DFT results

Calculations on Sc8As3PSe4 in R-3m, #166 with r2SCAN yield a nearest neighbours (Sc–P) of 2.63 Å, a nearest neighbours (Sc–As) of 2.68 Å and a nearest neighbours (Sc–Se) of 2.78 Å.
Calculations on SnFe2MgO6 in R3, #146 with r2SCAN+U yield a hole mass (in the ab plane) of 2.5 m_e and a hole mass (along c) of 4.1 m_e.
Calculations on Ir3HoB2 in P6/mmm, #191 with r2SCAN yield a resistivity times mean free path along worst axis of 25.6 ×10⁻¹⁶ Ω m².
With r2SCAN, we obtain for InMg3Y2 in Fmmm, #69 a mean Bader charge (Y) of 1.20 e and a mean Bader charge (In) of -2.59 e.
Calculations on OsMgSrO6 in P312, #149 with r2SCAN yield a mean Bader charge (Sr) of 1.71 e, a mean Bader charge (Mg) of 1.76 e, a mean Bader charge (Os) of 3.00 e and a mean Bader charge (O) of -1.08 e.
Calculations on Pt6PdCr2 in C2/m, #12 with r2SCAN yield a formation energy of -0.26 eV/atom.
Calculations on Ca4Ni3CoSi8O24 in P2 with r2SCAN+U yield a site moments (Co) of 2.63 μB.
Calculations on Sc4C in P-3m1 with r2SCAN yield an electrons per atom (filled shells, Sc 3d) of 1.8, a band centre from the Fermi level (filled shells, Sc 3d) of -1.33 eV, an electrons per atom (filled shells, C 2p) of 3.5 and a band centre from the Fermi level (filled shells, C 2p) of -2.45 eV.